gold tin bromide (Au$_2$SnBr$_8$) in C2/m, monoclinic / rev-vdW-DF2 / density 5.47 g/cm³ / energy above competing phases 74 meV/atom
Co$_3$CrO$_8$H$_4$ in R3, rhombohedral / r2SCAN+rVV10 / net magnetic moment 0.19 μB per atom
RbCuMoS4 in I-4 / HSE06 / calculated band gap 2.03 eV
Cs2SnS3 in C2/m / r2SCANh / calculated band gap 3.52 eV
barium rhodium hydride (Ba$_2$RhH$_5$) in I4mm, tetragonal / r²SCAN / net magnetic moment 0.00 μB per atom
KNaMoO4 in P1 / r²SCAN / volume 16.3 Å³ per atom
iron selenide (Fe$_5$Se$_6$) in Pmm2, orthorhombic / HSE06 / calculated band gap 1.05 eV
barium magnesium silicide (BaMgSi) in Cmc2$_1$, orthorhombic / r²SCAN / density 3.68 g/cm³ / energy above competing phases 100 meV/atom / cohesive energy 3.18 eV/atom [lab value: BaMgSi (anti-PbFCl type, P4/nmm): density = 3.81 g/cm³ (directly measured density)]
cerium titanium tin nitride (Ce$_2$Ti$_2$Sn$_2$N) in I4/mmm, tetragonal / PBE / volume 21.6 Å³ per atom
BiTa7O19 in P-6c2 / r2SCAN+rVV10 / bulk modulus 202 GPa
RbBiF6 in Fm-3m / r²SCAN / density 3.08 g/cm³ / energy above competing phases 34 meV/atom / cohesive energy 3.40 eV/atom
ScSnSe2Br in Pnma / PBE / volume 29.8 Å³ per atom